## NbCrCa2O6 (space group P21/c, no. 14), start: r²SCAN
DFT (r²SCAN) results
band gap of the r2SCAN starting point for G0W0: 1.99 eV

## Cd4HgTe5 (space group R3m, no. 160)
derived from DFT (r²SCAN) results
band gap of the r2SCAN starting point for G0W0: 0.65 eV

## Cr3AlMg2S8 (space group R-3m, no. 166), start: r²SCAN
DFT (r²SCAN) results
band gap of the r2SCAN starting point for G0W0: 2.15 eV

## VCdO3 (space group Pnma, no. 62), start: r²SCAN
DFT (r²SCAN) results
band gap of the r2SCAN starting point for G0W0: 0.93 eV